We ran SG4 on the (001) surface of Ti8In (I4/mmm) (5.9 Å film) (remark: doubtful: it includes the strain energy of another functional's geometry) and found that its γ_surf is 1.88 J/m^2.
When the tetragonal Ga3NiSr (100) surface (I4mm) (film 10.7 angstroms in thickness) is calculated with r²SCAN, the work function φ is 3.74 eV.
We ran r²SCAN+D3(BJ) on the point defect As(Se) (site 1 of 2) in orthorhombic ordered GaSe0.5S0.5 (Pmn2_1) (site fraction 1/8) and found that its calculated largest Eg near the Fermi energy is 1.159 eV and its calculated energy gap between occupied and unoccupied states is 0.000 eV.
We ran r²SCAN+rVV10 on the point defect N(O) (site 6 of 6) in triclinic ordered PbHf0.5Ti0.5O3 (P-1) (site fraction 1/24) and found that its net spin magnetic moment per cell is 1 μ_B and its largest on-site spin moment is 0.678 μ_B.
We ran r²SCAN on P substituting for Te in Sc4CuTe (P21/m) (12.5% P) and found that its DOS within ~0.4 eV of EF is 0.955 states/eV per atom.
When the point defect Sc(Ti) in cubic Cr4TaTi (F-43m) (site fraction 1/4) is calculated with TM, the DOS within ~0.4 eV of EF is 0.649 states/eV per atom.
When the (100) surface of Pt3In (I4/mmm) (4.1 Å film) is calculated with r²SCAN, the DOS within ~0.2 eV of EF is 0.893 states/eV per atom.
When the point defect V(U)^0 (site 1 of 2) in monoclinic ordered Sr0.5Ca0.5UO4 (P2/m) (24-atom simulation cell) is calculated with B3PW91 (remark: doubtful), the calculated largest Eg near the Fermi energy is 3.214 eV.
We ran SOGGA11 on Zr substituting for Ta in TiTa2Mo (Immm) (1 in 18) and found that its DOS within ~0.4 eV of EF is 1.182 states/eV per atom.
We ran PBEsol on tetragonal RuRbCsCl4Br2 (I-4m2) and found that its calculated density is 3.957 g cm⁻³, its nearest-neighbor distance averaged over all atoms is 2.634 Å, its lattice parameter a is 7.260 Å, its cell length c is 9.890 Å, its average nearest-neighbor distance around Rb (CN = 12) is 3.591 Å and its average nearest-neighbor distance around Cs (CN = 12) is 3.591 Å.
We ran r²SCAN+SOC on orthorhombic Ag5Pt7 (Pmm2) and found that its DOS within ~0.4 eV of EF is 0.683 states/eV per atom.
When the point defect V(As)^0 (site 1 of 3) in orthorhombic ordered In0.4Al0.6As0.6Sb0.4 (Imm2) (vs. pure elements, 50 atoms/cell) is calculated with SevenNet-l3i5 (machine-learned potential), the formation energy is 2.00 eV.